DFT results

With rev-vdW-DF2, we obtain for an ordered monolayer of the thiol C11H24OS (R-SH → RS* + ½ H2, R = 11-hydroxyundecyl) on bare Ag(111) (5.56 molecules per nm², 2 per cell) (remark: not checked against measurements; without the metal adatoms that real thiolates bind) a ΔE_rxn per molecule (vs uncoated surface + gas, negative if favourable) of -1.65 eV and an area-normalised energy of reaction between the uncoated substrate and the vapour (negative when exothermic) of -9.2 eV/nm².
With rev-vdW-DF2, we obtain for an ordered monolayer of the thiol C11H24S (R-SH → RS* + ½ H2, R = undecyl) on clean iridium (111) surface (1-molecule cell, 5.24 molecules/nm²) (remark: not checked against measurements; a thicker slab probably binds a little more strongly) a ΔE_rxn per molecule (vs uncoated surface + gas, negative if favourable) of -2.43 eV and an area-normalised energy of reaction between the uncoated substrate and the vapour (negative when exothermic) of -12.7 eV/nm².